Calculated properties

crystal; symmetry; system; functional; remark; result; lab value
P-copper tungsten sulfide; -; biaxially strained by -3% in the (001) plane; PBE0; -; calculated Eg (direct) 3.263 eV; -
AlGaP2; P3m1; at 6 GPa; PBE; -; V/N 20 A^3/atom; -
SbSI; P21/m; -1.5% uniaxial strain along [100], other dimensions held; rev-vdW-DF2; -; calculated Eg (direct) 1.413 eV; unstrained SbSI (phase not stated): smallest direct gap = 2.03 eV (thermoabsorption)
In2GaAs3; #44; -; SevenNet-l3i5 (machine-learned potential); -; lowest zone-centre optic mode frequency (negative when imaginary) 57.05 1/cm; -
ordered InP0.8As0.2; #82; -; PBEsol; -; "a-axis length 9.357 Å; c-axis lattice parameter 5.919 Å; mass per unit volume 4.953 g cm⁻³; average nearest-neighbor distance 2.554 Å"; -
CsGaS2-mC16; -; +2.4% (001) biaxial strain, out-of-plane dimension fixed; RPBE; -; "energy difference ΔE with respect to the unstrained lattice 2.858 meV per atom; mean biaxial stress (tension positive) 0.462 GPa"; -
RuRhAl2; #123; at p = 12 GPa; PBEsol; -; "average DOS within approximately ±0.2 eV of the Fermi level 0.383 states/eV per atom; average Fermi velocity 5.783 10⁵ m/s"; -
manganese iodide (MnI2); #164; at p = 4 GPa; rev-vdW-DF2; not the ground state; relative volume variation -12.47 %; -
NbMnIrNi; #25; uniaxial [100] strain of +0.5%; PBEsol; -; total magnetic moment per atom 0.0 μ_B/atom; -
Hg4S2SeTe; P3m1; P3m1 order with 20% unlike pairs; MACE-MPA-0 (machine-learned potential); -; energy per atom referenced to the P3m1-ordered phase with 40% unlike pairs 1.498 meV per atom; -
ordered SnS0.125Te0.875; #47; -; PBEsol; -; V/N 30 A^3/atom; -
ordered Ge0.25Si0.75O2; #12; biaxially strained by +2% in the (100) plane; r2SCAN; -; "lowest zone-centre optic mode frequency (negative when imaginary) 232.8 1/cm; ε∞ (isotropic average) 3.492; directionally averaged long-wavelength refractive index 1.869"; -
In5GaN6; #156; biaxially strained by +1.5% in the (0001) plane; GFN1-xTB (tight binding); -; "energy difference ΔE with respect to the unstrained lattice 3.103 meV per atom; mean biaxial stress (tension positive) 1.971 GPa"; -
LaInN2; #123; -; PBEsol+D3; -; "average DOS within approximately ±0.2 eV of the Fermi level 0.331 states/eV per atom; average Fermi velocity 3.086 10⁵ m/s"; -
LiSc2Ga2; P4/mbm; +2.4% biaxial strain in the (100) plane, other dimensions held; PET-OMat-S (machine-learned potential); -; "energy difference ΔE with respect to the unstrained lattice 9.286 meV per atom; mean biaxial stress (tension positive) 2.969 GPa"; -
iridium monosilicide (IrSi); #59; at p = 8 GPa; PBE; -; "a-axis length 2.842 Å; unit cell dimension b 3.676 Å; c-axis lattice parameter 5.130 Å; mass per unit volume 13.65 g cm⁻³; average nearest-neighbor distance 2.427 Å; avg. NN distance at the Ir site (10 neighbors) 2.665 Å"; IrSi (Pnma) at ambient pressure: density = 13.1 g/cm³
NbTi3Si4; Pmmm; -; PW91; doubtful: it includes the strain energy of another functional's geometry; E_f -0.5 eV per atom; -
SnPd4Te5Se5; P3m1; -; rev-vdW-DF2; -; average DOS within approximately ±0.4 eV of the Fermi level 0.495 states/eV per atom; -
GaAlNP; #156; applied [11-20]–[1-100] shear of +1.5%; PBE; -; calculated Eg 0.0 eV; -
Ti2ZrMoC4; #12; -; r2SCAN; -; E_f -0.8 eV per atom; -
PtAgCu2; #123; -; PBEsol; -; V/N 14 A^3/atom; -
CaYAl8; #65; -; PBE; -; V/N 21 A^3/atom; -
LiBaGaP2; #119; uniaxial [001] strain of +2%; PBEsol; -; calculated Eg 0.5 eV; -
trigonal selenium; #154; biaxially strained by +1% in the (11-20) plane; PBE+D3(BJ); -; ε⊥ (normal to the (11-20) plane) -0.959 %; -
NiMnSb; #119; same cell size and shape as AuMnSb; PBE; -; "average DOS within approximately ±0.4 eV of the Fermi level 0.644 states/eV per atom; maximum local spin moment 4.103 μB"; unstrained NiMnSb (half-Heusler, F-43m): ordered moment = 3.85 μB (for Mn, spin moment only, XMCD sum rules)
Ho2Co2Pb; #127; -; PBE; -; "a-axis length 7.371 Å; c-axis lattice parameter 3.740 Å"; -
Sn5C4Ge; R3m; -; LDA; -; average DOS within approximately ±0.2 eV of the Fermi level 0.285 states/eV per atom; -
Pt2Pd4GeSi2; #38; uniaxial [001] strain of +1.6%; PBE; -; V/N 15 A^3/atom; -
ordered In1.5Ga0.5O3; #146; -; r2SCAN; -; V/N 12 A^3/atom; -
In2GaAlN4; #4; -; PET-MAD-S 1.6 (machine-learned potential); -; V/N 13 A^3/atom; -
rock salt rubidium bromide; -; biaxially strained by -1.5% in the (110) plane; r2SCAN; -; directionally averaged hole effective mass (harmonic mean) 1.583 m0; -
Ba3Zr2S4Te3; #107; at p = 6 GPa; PBE; -; relative volume variation -11.44 %; -